Relaxed structures from a DFT study of a Ge vacancy near the interface of HfO2/SiO2 on Si0.5Ge0.5(001) strained to Si

They can include metastable forms and reference structures, such as a clean host or a free molecule. Learned potentials proposed many of the starting structures, and made any amorphous part.

A periodic cell (Ge39H4Hf33O130Si82), relaxed in r2SCAN:
288
Lattice="10.8885 0 0 0 10.8885 0 1.0953 -0.3708 38.3968" pbc="T T T"
O 2.85 2.734 0.034
O 8.317 8.114 0.082
Si 4.04 3.844 0.184
Si 9.47 9.258 0.16
Si 1.596 1.727 0.291
Si 1.979 7.045 0.256
Si 4.043 9.432 0.279
Si 7.487 1.796 0.449
Si 7.22 6.953 0.371
Si 9.117 3.609 0.476
Si 2.829 0.084 1.543
Si 0.208 8.093 1.468
Si 8.477 0.03 1.595
Si 5.647 2.733 1.576
Si 3.028 5.477 1.6
Ge 5.608 8.208 1.572
Ge 0.075 2.781 1.708
Si 8.307 5.4 1.729
Ge 1.535 9.502 2.93
Si 4.254 1.372 2.958
Ge 1.553 4.188 3.011
Si 9.772 6.784 2.983
Ge 7.021 9.591 2.983
Ge 9.742 1.308 3.144
Ge 6.915 4.076 3.11
Ge 4.313 6.825 3.067
Si 8.383 8.157 4.343
Si 5.589 0.015 4.394
Si 2.912 2.741 4.352
Si 2.923 8.212 4.406
Si 8.353 2.726 4.467
Si 0.189 5.487 4.463
Ge 0.241 10.825 4.497
Ge 5.616 5.468 4.553
Ge 6.977 1.349 5.824
Ge 1.604 1.402 5.842
Si 9.715 4.104 5.831
Ge 1.601 6.831 5.839
Si 4.278 9.537 5.825
Ge 9.671 9.484 5.849
Ge 4.169 4.079 5.874
Ge 7.063 6.857 5.872
Si 2.948 0.015 7.23
Si 8.347 0.005 7.243
Si 11.047 2.739 7.224
Si 5.617 8.175 7.25
Ge 5.612 2.738 7.254
Si 8.392 5.444 7.262
Si 2.925 5.499 7.327
Ge 11.071 8.143 7.276
Si 9.702 1.371 8.604
Ge 1.579 9.549 8.639
Ge 4.248 1.378 8.681
Ge 1.503 4.11 8.658
Ge 6.995 4.117 8.684
Si 4.371 6.791 8.725
Ge 9.694 6.797 8.727
Ge 7.012 9.507 8.655
Si 11.027 0.017 9.983
Si 8.315 2.669 10.033
Si 2.936 8.139 10.015
Ge 5.64 -0.012 10.081
Si 2.945 2.838 10.051
Si 8.377 8.201 10.139
Ge 10.969 5.392 10.214
Si 5.777 5.489 10.228
Ge 1.546 1.391 11.278
Ge 6.983 1.361 11.529
Si 4.31 4.136 11.499
Ge 1.552 6.855 11.461
Ge 4.287 9.46 11.452
Si 9.713 9.607 11.454
Ge 9.44 4.042 11.603
Ge 7.348 6.77 11.816
Si 2.902 0.062 12.713
Ge 11.001 2.624 12.795
Si 11.015 8.215 12.812
Si 8.32 -0.042 12.939
Si 5.593 2.739 12.906
Si 2.947 5.522 12.851
Ge 5.681 8.15 13.018
Si 9.317 6.848 13.701
Si 7.064 4.21 13.924
Ge 1.463 4.148 14.056
Ge 1.581 9.591 14.09
Si 4.189 1.34 14.185
Ge 9.681 1.287 14.338
Ge 4.196 6.831 14.445
Ge 6.986 9.587 14.532
Si 10.565 5.334 15.029
Si 2.564 2.551 15.381
Si 8.531 3.074 15.367
Si 5.955 5.651 15.527
Si 0.51 0.2 15.56
Si 3.256 8.772 15.565
Si 5.002 10.481 15.569
Si 8.233 7.82 15.673
O 9.631 4.223 15.823
O 1.511 1.433 15.945
H 11.101 6.307 16.019
O 7.044 6.763 16.028
O 7.888 2.447 16.731
O 3.109 3.297 16.711
O 5.402 5.07 16.948
H 5.226 0.056 16.969
O 2.492 8.672 17.038
O 11.201 10.286 16.973
O 9.006 8.005 17.129
Si 1.295 9.37 17.902
Si 2.617 3.394 18.248
Si 7.857 2.689 18.328
O 1.09 3.982 18.309
O 10.064 5.886 18.285
Si 5.366 4.588 18.478
Si 9.813 7.474 18.453
O 11.24 8.232 18.552
O 6.439 3.396 18.655
O 9.266 3.424 18.72
O 2.704 1.924 18.898
O 3.822 4.278 18.91
Si 10.525 4.46 18.91
O 7.682 1.31 19.128
O 1.997 10.261 19.053
O 5.945 5.646 19.573
Si 2.095 0.782 19.85
O 9.022 7.743 19.885
O 0.583 1.285 20.2
O 6.712 10.037 20.262
Si 7.595 0.504 20.519
O 10.751 4.67 20.488
O 9.169 0.202 20.835
Si 6.424 5.2 21.071
O 2.964 0.606 21.193
O 7.872 4.541 21.34
Si 10.43 1.022 21.382
Si 9.241 7.988 21.486
Hf 6.044 8.784 21.603
O 5.325 4.166 21.715
O 6.423 6.657 21.81
O 7.075 1.235 21.863
O 10.423 8.932 21.869
O 3.299 5.76 21.971
Hf 9.755 4.462 22.113
O 10.07 2.41 22.217
O 4.192 8.235 22.197
O 9.36 6.573 22.339
O 7.909 8.566 22.333
O 2.892 3.153 22.479
Si 3.941 4.369 22.494
O 1.597 7.69 22.462
O 11.112 0.278 22.653
Si 3.062 7.184 22.682
O 5.455 10.271 22.861
Hf 3.176 1.041 23.104
O 11.332 4.818 23.438
Hf 0.735 9.227 23.421
Hf 7.633 6.635 23.618
O 2.629 9.954 23.595
Hf 6.622 0.87 23.782
O 4.942 1.96 23.867
O 1.627 1.829 24.048
O 6.517 5.012 24.126
O 3.896 4.602 24.154
O 8.904 4.868 24.239
Hf 10.478 1.547 24.271
O 8.445 1.984 24.284
O 5.933 7.619 24.339
O 3.396 7.207 24.356
Hf 4.493 9.199 24.418
Hf 1.891 3.843 24.473
Hf 10.474 6.031 25.035
O 11.504 7.831 24.966
O 10.679 10.609 25.044
O 8.775 7.449 25.08
O 6.266 10.173 25.173
Hf 7.546 3.61 25.316
Hf 5.089 5.932 25.291
O 3.753 0.352 25.357
O 11.036 3.088 25.567
O 6.623 1.686 25.824
O 1.427 5.488 25.765
Hf 4.587 2.206 26.015
O 2.761 3.021 26.202
O 5.634 4.021 26.241
Hf 2.203 7.326 26.314
O 3.762 8.784 26.325
O 6.743 6.285 26.635
O 3.805 6.032 26.816
O 8.652 9.77 26.818
O 9.833 6.001 26.911
Hf 6.872 -0.231 27.037
Hf 8.348 7.59 27.08
Hf 10.57 10.425 27.096
O 1.502 0.785 27.16
O 8.039 3.763 27.211
O 1.33 9.128 27.175
Hf 3.069 10.482 27.206
O 9.968 1.458 27.339
Hf 0.985 2.725 27.461
O 4.735 0.905 27.652
O 6.535 8.843 27.861
Hf 6.554 4.924 28.2
O 10.023 7.951 28.323
O 1.985 6.909 28.376
O 7.304 1.145 28.482
O 10.432 3.921 28.512
O 2.285 3.8 28.628
Hf 8.919 2.501 28.685
O 4.95 3.684 28.773
Hf 3.426 5.481 28.803
O 8.072 6.179 28.856
Hf 10.003 5.864 29.058
O 5.27 6.406 29.155
O 2.822 9.727 29.173
O 10.667 10.34 29.184
Hf 0.881 8.519 29.288
Hf 5.641 1.886 29.515
O 0.968 1.878 29.664
O 7.344 3.475 29.715
Hf 5.811 8.348 29.695
O 5.452 10.505 29.978
O 3.77 1.519 30.207
O 11.109 6.949 30.427
Hf 2.401 2.983 30.512
O 9.316 1.879 30.58
O 2.946 5.127 30.692
O 7.422 8.218 30.683
Hf 3.645 10.374 30.832
Hf 10.942 0.498 30.895
O 9.583 4.666 31.06
O 4.453 8.485 31.203
O 0.969 9.369 31.2
O 5.896 2.512 31.559
Hf 7.972 3.249 31.707
O 1.989 0.867 31.92
O 1.105 3.699 31.971
Si 10.623 4.509 32.278
Si 7.755 8.413 32.252
O 3.552 3.396 32.383
O 7.124 4.928 32.411
O 9.217 7.853 32.514
Hf 11.208 7.881 32.462
O 9.929 0.099 32.593
O 2.439 7.224 32.577
O 7.509 9.96 32.633
Si 4.877 2.612 32.836
Hf 2.56 5.195 32.775
O 7.857 1.715 32.946
O 11.279 5.825 32.937
O 3.255 9.848 33.015
O 6.551 7.596 33.075
Si 8.456 0.254 33.241
O 4.3 1.131 33.209
Si 2.789 0.486 33.309
O 4.772 5.954 33.261
Hf 4.101 7.963 33.273
O 9.816 3.588 33.383
Si 6.422 5.945 33.418
O 5.471 3.326 34.181
O 11.226 8.718 34.265
O 1.965 0.784 34.631
O 2.485 5.207 34.739
O 7.222 5.848 34.84
O 8.311 0.075 34.867
Si 10.025 3.437 35.045
O 3.463 7.623 35.135
O 11.546 2.88 35.407
O 8.824 2.518 35.58
O 9.685 4.918 35.583
O 9.295 7.467 35.588
O 3.522 2.538 35.668
Si 5.149 2.796 35.708
Si 10.795 8.136 35.7
O 6.234 1.567 35.832
Si 1.993 1.949 35.77
Si 8.529 6.054 35.799
Si 2.49 6.459 35.762
Si 7.848 1.248 35.878
O 11.869 6.981 36.056
O 5.477 3.778 36.976
O 10.849 9.203 36.961
O 1.902 1.244 37.229
O 2.914 5.893 37.231
O 7.929 5.95 37.309
O 8.172 0.79 37.386
H 5.748 9.623 37.44
H 10.681 3.665 37.539
O 4.017 7.947 38.243

A periodic cell (Ge39H4Hf33O130Si82, charge +1, net moment 1 μB), relaxed in r2SCAN:
288
Lattice="10.8885 0 0 0 10.8885 0 1.0953 -0.3708 38.3968" pbc="T T T"
O 2.818 2.691 0.037
O 8.283 8.064 0.091
Si 9.434 9.21 0.148
Si 4.008 3.801 0.168
Si 1.94 6.993 0.231
Si 4.006 9.384 0.246
Si 1.561 1.683 0.262
Si 7.181 6.902 0.346
Si 7.452 1.746 0.42
Si 9.083 3.555 0.446
Si 0.169 8.035 1.449
Si 2.79 0.033 1.512
Ge 5.565 8.155 1.545
Si 5.61 2.677 1.552
Si 2.984 5.424 1.583
Si 8.432 10.866 1.577
Ge 10.92 2.722 1.685
Si 8.265 5.337 1.699
Si 4.216 1.313 2.925
Si 9.722 6.719 2.946
Ge 1.5 9.445 2.897
Ge 1.507 4.13 2.98
Ge 4.27 6.774 3.039
Ge 6.974 9.532 2.954
Ge 9.702 1.25 3.119
Ge 6.883 4.008 3.084
Si 2.868 2.678 4.315
Si 8.338 8.094 4.31
Si 11.009 5.411 4.425
Si 2.874 8.153 4.387
Si 5.535 10.833 4.364
Si 8.301 2.644 4.455
Ge 5.586 5.415 4.514
Ge 0.202 10.761 4.469
Ge 6.934 1.239 5.808
Ge 1.569 1.333 5.807
Ge 4.143 4.016 5.809
Si 9.657 4.027 5.804
Ge 1.521 6.764 5.783
Ge 7.018 6.803 5.845
Ge 9.63 9.414 5.809
Si 4.231 9.477 5.804
Si 2.897 -0.054 7.217
Si 10.986 2.643 7.184
Ge 5.561 2.655 7.197
Si 2.865 5.433 7.23
Si 8.339 5.376 7.234
Si 5.573 8.121 7.232
Si 8.298 10.769 7.246
Ge 11.011 8.08 7.251
Ge 1.486 4.021 8.541
Ge 4.227 1.298 8.648
Si 9.655 1.259 8.575
Ge 6.928 4.033 8.615
Si 4.245 6.75 8.627
Ge 1.516 9.481 8.622
Ge 9.645 6.722 8.703
Ge 6.992 9.362 8.713
Si 8.316 2.637 9.961
Si 2.837 2.721 9.977
Si 5.552 5.37 10.05
Si 2.904 8.12 10.007
Si 10.922 10.76 10
Ge 5.656 -0.039 10.077
Ge 11.052 5.361 10.094
Si 8.293 7.965 10.258
Ge 1.479 1.275 11.226
Ge 9.557 4.029 11.39
Si 4.14 4.065 11.398
Ge 4.286 9.446 11.429
Ge 7.007 1.372 11.511
Ge 1.537 6.819 11.453
Si 9.607 9.473 11.539
Ge 6.988 6.363 11.725
Si 2.929 0.078 12.699
Ge 10.974 2.58 12.72
Si 5.544 2.794 12.771
Si 2.909 5.49 12.855
Si 11.033 8.152 12.869
Si 8.293 -0.034 12.991
Ge 5.644 8.076 12.979
Si 6.761 4.588 13.711
Ge 1.481 4.02 13.996
Ge 1.597 9.602 14.062
Si 4.26 1.359 14.179
O 8.121 3.945 14.333
Si 9.783 6.842 14.342
Ge 9.737 1.276 14.363
Ge 4.085 6.894 14.464
Ge 6.996 9.494 14.498
Si 2.615 2.521 15.389
Si 10.746 4.986 15.391
Si 9.057 3.248 15.47
Si 5.042 10.457 15.537
Si 0.554 0.177 15.553
Si 5.84 5.8 15.567
Si 3.217 8.827 15.574
Si 8.256 7.847 15.828
O 1.589 1.377 15.95
O 7.048 6.776 16.066
H 0.624 5.474 16.551
O 3.046 3.368 16.699
O 8.168 2.798 16.756
H 5.312 0.037 16.927
O 5.382 5.078 16.94
O 2.476 8.69 17.047
O 11.19 10.272 16.957
O 8.898 8.079 17.322
Si 1.285 9.392 17.927
Si 2.652 3.421 18.275
Si 7.984 2.806 18.376
O 10.059 5.935 18.364
O 1.151 4.041 18.453
Si 5.416 4.624 18.488
O 6.534 3.472 18.626
Si 9.795 7.522 18.572
O 11.23 8.27 18.597
O 2.749 1.925 18.852
O 9.377 3.483 18.896
O 3.888 4.265 18.918
O 7.754 1.375 19.07
Si 10.605 4.56 19.06
O 1.996 10.297 19.051
O 5.974 5.703 19.566
Si 2.13 0.82 19.848
O 9.014 7.781 19.987
O 0.633 1.361 20.196
O 6.764 10.098 20.234
Si 7.643 0.569 20.483
O 10.834 4.852 20.61
O 9.218 0.274 20.801
Si 6.449 5.274 21.08
O 3.011 0.644 21.176
O 7.898 4.612 21.332
Si 10.471 1.091 21.374
Si 9.241 8.052 21.578
Hf 6.069 8.858 21.589
O 5.346 4.238 21.708
O 7.11 1.294 21.826
O 6.456 6.731 21.809
O 10.422 9.007 21.913
O 3.31 5.816 21.96
O 10.099 2.476 22.204
Hf 9.753 4.517 22.175
O 4.226 8.283 22.196
O 9.369 6.641 22.423
O 1.622 7.763 22.442
O 7.904 8.647 22.392
O 2.915 3.2 22.454
Si 3.952 4.424 22.482
O 11.153 0.344 22.641
Si 3.08 7.241 22.674
O 5.469 10.333 22.841
Hf 3.201 1.097 23.094
Hf 0.767 9.287 23.434
O 11.345 4.87 23.466
O 2.659 10.011 23.584
Hf 7.625 6.697 23.663
Hf 6.647 0.923 23.759
O 4.964 2.007 23.856
O 1.653 1.884 24.044
O 3.904 4.65 24.143
O 6.526 5.056 24.123
Hf 10.502 1.594 24.269
O 8.466 2.034 24.266
O 8.915 4.908 24.255
O 3.405 7.255 24.348
O 5.935 7.664 24.369
Hf 4.51 9.254 24.415
Hf 1.91 3.893 24.484
O 10.699 -0.235 25.033
Hf 10.485 6.085 25.046
O 11.524 7.877 24.962
O 8.787 7.496 25.109
O 6.292 10.222 25.146
Hf 7.553 3.648 25.32
Hf 5.092 5.967 25.294
O 3.775 0.392 25.353
O 11.053 3.123 25.567
O 6.641 1.724 25.809
O 1.436 5.532 25.78
Hf 4.602 2.237 26.014
O 2.779 3.061 26.201
O 5.641 4.055 26.234
Hf 2.218 7.367 26.315
O 3.776 8.828 26.319
O 6.757 6.308 26.633
O 3.814 6.069 26.815
O 8.668 9.801 26.819
O 9.844 6.03 26.921
Hf 6.889 -0.203 27.021
O 1.515 0.817 27.149
Hf 8.352 7.622 27.102
Hf 10.584 10.46 27.09
O 8.046 3.788 27.213
O 1.338 9.158 27.175
Hf 3.081 10.518 27.209
O 9.977 1.49 27.328
Hf 0.991 2.755 27.459
O 4.751 0.933 27.647
O 6.545 8.871 27.85
Hf 6.56 4.948 28.199
O 10.024 7.972 28.34
O 2.002 6.944 28.378
O 7.313 1.166 28.47
O 10.438 3.942 28.512
O 2.289 3.826 28.623
Hf 8.926 2.521 28.68
O 4.955 3.704 28.761
Hf 3.43 5.506 28.798
O 8.074 6.197 28.861
Hf 10.005 5.881 29.062
O 5.273 6.428 29.148
O 2.827 9.756 29.171
O 10.676 10.366 29.172
Hf 0.884 8.539 29.286
Hf 5.647 1.906 29.501
O 0.968 1.897 29.653
O 7.343 3.486 29.711
Hf 5.81 8.37 29.682
O 5.459 10.523 29.97
O 3.774 1.537 30.195
O 11.119 6.959 30.427
Hf 2.403 2.997 30.499
O 9.316 1.894 30.577
O 2.954 5.142 30.685
O 7.418 8.22 30.668
Hf 3.657 10.394 30.826
Hf 10.943 0.514 30.886
O 9.575 4.679 31.056
O 4.455 8.5 31.197
O 0.956 9.383 31.196
O 5.894 2.519 31.552
Hf 7.969 3.254 31.699
O 1.989 0.876 31.905
O 1.101 3.713 31.957
Si 7.746 8.417 32.238
Si 10.618 4.518 32.27
O 3.545 3.402 32.373
O 7.114 4.933 32.395
Hf 11.197 7.887 32.447
O 9.207 7.857 32.508
O 9.923 0.103 32.579
O 2.429 7.234 32.569
O 7.497 9.966 32.608
Si 4.869 2.617 32.821
Hf 2.553 5.204 32.755
O 7.851 1.72 32.943
O 11.269 5.832 32.936
O 3.248 9.852 33.009
O 6.542 7.601 33.063
Si 8.449 0.254 33.218
O 4.292 1.136 33.198
O 4.758 5.959 33.243
Si 2.781 0.489 33.294
Hf 4.091 7.969 33.26
O 9.81 3.585 33.371
Si 6.407 5.95 33.396
O 5.456 3.327 34.174
O 11.213 8.712 34.263
O 1.946 0.779 34.611
O 2.473 5.19 34.722
O 8.3 0.059 34.844
O 7.202 5.841 34.823
Si 10.01 3.424 35.028
O 3.454 7.608 35.13
O 11.53 2.874 35.402
O 8.816 2.499 35.575
O 9.666 4.901 35.578
O 9.279 7.447 35.587
Si 1.974 1.94 35.748
O 3.506 2.521 35.667
Si 5.132 2.78 35.689
Si 2.477 6.441 35.739
Si 10.78 8.114 35.686
Si 7.833 1.229 35.849
O 6.22 1.555 35.816
Si 8.508 6.035 35.777
O 11.859 6.966 36.052
O 5.453 3.748 36.974
O 10.819 9.171 36.963
O 1.872 1.22 37.206
O 2.889 5.848 37.209
O 7.896 5.917 37.285
O 8.144 0.752 37.359
H 5.712 9.57 37.408
H 10.663 3.615 37.519
O 3.975 7.901 38.238

A periodic cell (Ge39H4Hf33O130Si82), relaxed in r2SCAN:
288
Lattice="10.8885 0 0 0 10.8885 0 1.0953 -0.3708 38.3968" pbc="T T T"
O 2.815 2.727 0.015
O 8.277 8.103 0.06
Si 9.433 9.243 0.147
Si 4.008 3.833 0.171
Si 1.941 7.028 0.243
Si 4.003 9.414 0.249
Si 1.564 1.715 0.272
Si 7.179 6.941 0.346
Si 7.455 1.78 0.431
Si 9.083 3.588 0.449
Si 0.168 8.073 1.446
Si 2.792 0.066 1.511
Ge 5.566 8.189 1.544
Si 8.44 0.013 1.579
Si 5.613 2.716 1.552
Si 2.99 5.46 1.584
Ge 10.924 2.761 1.687
Si 8.262 5.379 1.689
Si 4.217 1.355 2.921
Si 9.717 6.756 2.941
Ge 1.498 9.485 2.9
Ge 1.512 4.167 2.987
Ge 4.276 6.808 3.047
Ge 6.978 9.571 2.954
Ge 9.707 1.288 3.126
Ge 6.886 4.058 3.085
Si 2.876 2.715 4.316
Si 8.341 8.132 4.304
Si 5.541 -0.006 4.354
Si 8.311 2.7 4.445
Si 11.008 5.457 4.416
Si 2.877 8.191 4.374
Ge 5.585 5.45 4.523
Ge 0.21 10.804 4.472
Ge 6.927 1.318 5.789
Ge 1.58 1.377 5.816
Ge 4.136 4.054 5.828
Si 9.679 4.068 5.811
Ge 1.513 6.812 5.772
Ge 7.023 6.847 5.845
Si 4.227 9.529 5.787
Ge 9.628 9.455 5.806
Si 2.907 -0.014 7.217
Si 8.306 -0.033 7.19
Ge 5.554 2.692 7.218
Si 11.026 2.696 7.195
Si 8.352 5.422 7.222
Si 2.826 5.465 7.214
Ge 11.031 8.133 7.244
Si 5.566 8.181 7.202
Si 9.681 1.3 8.552
Ge 1.496 4.07 8.617
Ge 6.949 4.075 8.61
Si 4.193 6.813 8.564
Ge 1.523 9.537 8.642
Ge 6.968 9.508 8.627
Ge 4.2 1.342 8.685
Ge 9.657 6.778 8.685
Si 8.326 2.623 9.919
Si 5.505 5.447 9.935
Si 10.967 -0.041 10.016
Si 2.894 8.151 10.016
Ge 5.62 -0.009 10.091
Si 2.87 2.76 10.061
Ge 11.025 5.406 10.112
Si 8.319 8.171 10.077
Ge 1.46 1.347 11.361
Ge 9.551 3.973 11.403
Si 4.261 4.122 11.426
Ge 6.893 6.738 11.354
Ge 7.035 1.378 11.497
Ge 1.551 6.824 11.479
Ge 4.25 9.476 11.481
Si 9.636 9.538 11.502
Si 2.929 0.101 12.73
Si 7.945 5.117 12.72
Ge 10.909 2.615 12.844
Si 5.858 3.009 12.78
Si 10.935 8.095 12.832
Si 2.949 5.466 12.867
Ge 5.656 8.087 12.934
Si 8.309 -0.021 13.001
Si 4.368 1.45 14.146
Ge 1.478 4.068 14.07
Si 9.446 6.617 14.061
Ge 1.538 9.554 14.08
Ge 4.359 6.667 14.434
Ge 9.496 1.428 14.514
Ge 7.006 9.471 14.48
Si 10.771 5.222 15.35
Si 2.663 2.527 15.369
Si 3.282 8.706 15.531
Si 5.038 10.449 15.48
Si 0.489 0.218 15.575
O 7.062 4.175 15.602
Si 6.075 5.498 15.821
Si 8.237 7.764 15.76
O 1.623 1.359 15.862
Si 8.379 3.209 15.984
O 9.721 4.159 16.082
O 7.045 6.74 16.197
H 0.603 6.03 16.363
O 3.099 3.302 16.734
H 5.284 -0.02 16.893
O 2.537 8.669 17.021
O 11.256 10.307 17.004
O 5.18 5.256 17.144
O 9.019 8.039 17.193
Si 1.341 9.35 17.905
Si 7.924 2.738 18.285
Si 2.607 3.338 18.275
O 10.052 5.885 18.35
O 1.094 3.957 18.374
O 6.448 3.405 18.516
Si 9.837 7.483 18.495
O 11.282 8.205 18.543
Si 5.314 4.558 18.581
O 2.682 1.833 18.835
O 9.296 3.427 18.893
O 3.805 4.151 19.036
Si 10.556 4.48 18.996
O 7.686 1.329 19.052
O 2.031 10.191 19.1
O 5.937 5.573 19.675
Si 2.109 0.735 19.856
O 9.044 7.767 19.917
O 0.604 1.257 20.202
O 6.728 10.059 20.241
Si 7.597 0.541 20.472
O 10.816 4.746 20.558
O 9.167 0.247 20.813
O 2.987 0.62 21.199
Si 6.438 5.184 21.169
Si 10.439 1.036 21.382
O 7.89 4.538 21.414
Si 9.256 8.007 21.516
Hf 6.066 8.804 21.589
O 7.063 1.272 21.816
O 5.347 4.142 21.804
O 6.441 6.667 21.851
O 10.439 8.954 21.88
O 3.333 5.77 21.986
O 10.103 2.431 22.216
Hf 9.781 4.479 22.155
O 4.219 8.247 22.21
O 7.918 8.592 22.345
O 9.373 6.597 22.374
O 2.881 3.169 22.503
Si 3.941 4.372 22.532
O 1.619 7.703 22.462
O 11.108 0.289 22.66
Si 3.084 7.196 22.689
O 5.483 10.281 22.845
Hf 3.176 1.056 23.113
Hf 0.754 9.238 23.429
O 11.348 4.843 23.471
O 2.644 9.967 23.592
Hf 7.647 6.661 23.651
Hf 6.633 0.899 23.75
O 4.947 1.971 23.86
O 1.628 1.834 24.065
O 6.531 5.032 24.142
O 3.894 4.609 24.188
Hf 10.484 1.55 24.279
O 8.452 2.002 24.264
O 8.919 4.888 24.265
O 3.413 7.218 24.362
O 5.949 7.639 24.373
Hf 4.514 9.215 24.415
Hf 1.892 3.849 24.503
O 11.524 7.841 24.97
O 10.685 10.611 25.047
Hf 10.486 6.05 25.06
O 8.795 7.474 25.106
O 6.278 10.203 25.154
Hf 7.556 3.622 25.324
Hf 5.1 5.947 25.306
O 3.759 0.368 25.353
O 11.038 3.095 25.578
O 6.633 1.704 25.81
O 1.435 5.499 25.796
Hf 4.598 2.218 26.011
O 2.768 3.021 26.219
O 5.643 4.032 26.25
Hf 2.22 7.34 26.323
O 3.774 8.804 26.322
O 6.753 6.295 26.647
O 3.818 6.048 26.827
O 8.654 9.78 26.824
O 9.837 6.009 26.931
Hf 6.876 -0.217 27.025
Hf 8.35 7.605 27.1
Hf 10.574 10.428 27.1
O 1.501 0.789 27.158
O 8.045 3.772 27.217
O 1.337 9.134 27.178
Hf 3.073 10.496 27.205
O 9.965 1.461 27.337
Hf 0.985 2.728 27.474
O 4.744 0.916 27.645
O 6.53 8.859 27.854
Hf 6.558 4.931 28.209
O 10.025 7.963 28.333
O 2.002 6.926 28.385
O 7.303 1.153 28.475
O 10.432 3.923 28.518
O 2.281 3.812 28.632
Hf 8.92 2.503 28.685
O 4.949 3.695 28.776
Hf 3.432 5.487 28.809
O 8.073 6.186 28.869
Hf 10.002 5.865 29.068
O 5.274 6.414 29.16
O 2.825 9.741 29.171
O 10.671 10.347 29.184
Hf 0.886 8.523 29.291
Hf 5.64 1.891 29.511
O 0.964 1.882 29.656
O 7.341 3.474 29.714
Hf 5.802 8.36 29.688
O 5.453 10.519 29.979
O 3.765 1.527 30.196
O 11.116 6.949 30.427
Hf 2.396 2.987 30.51
O 9.315 1.884 30.58
O 2.946 5.13 30.693
O 7.416 8.225 30.668
Hf 3.646 10.385 30.831
Hf 10.939 0.501 30.895
O 9.575 4.674 31.054
O 4.446 8.493 31.198
O 0.963 9.373 31.2
O 5.888 2.514 31.553
Hf 7.967 3.249 31.705
O 1.985 0.87 31.91
O 1.094 3.702 31.965
Si 7.745 8.411 32.239
Si 10.613 4.513 32.273
O 3.539 3.393 32.379
O 7.107 4.929 32.389
O 9.206 7.849 32.501
Hf 11.198 7.882 32.457
O 9.918 0.096 32.585
O 2.427 7.226 32.571
O 7.497 9.957 32.619
Si 4.866 2.612 32.828
Hf 2.55 5.196 32.769
O 7.845 1.71 32.937
O 11.267 5.826 32.937
O 3.243 9.848 33.011
O 6.537 7.594 33.056
Si 8.445 0.249 33.23
O 4.292 1.128 33.196
O 4.755 5.954 33.246
Si 2.779 0.485 33.301
Hf 4.088 7.964 33.267
O 9.796 3.587 33.369
Si 6.405 5.944 33.398
O 5.458 3.326 34.172
O 11.209 8.722 34.257
O 1.945 0.781 34.615
O 2.472 5.199 34.731
O 7.205 5.843 34.817
O 8.293 0.066 34.854
Si 10.004 3.432 35.033
O 3.449 7.614 35.127
O 11.526 2.878 35.387
O 3.503 2.532 35.65
O 8.803 2.51 35.564
O 9.664 4.913 35.569
O 9.276 7.46 35.568
Si 5.129 2.791 35.696
Si 10.774 8.132 35.688
O 6.213 1.561 35.816
Si 1.972 1.948 35.753
Si 8.507 6.049 35.779
Si 2.471 6.451 35.752
Si 7.826 1.239 35.863
O 11.851 6.977 36.038
O 5.453 3.77 36.965
O 10.821 9.194 36.95
O 1.872 1.239 37.208
O 2.883 5.872 37.218
O 7.893 5.944 37.281
O 8.147 0.774 37.367
H 5.71 9.597 37.408
H 10.653 3.636 37.513
O 3.974 7.932 38.222
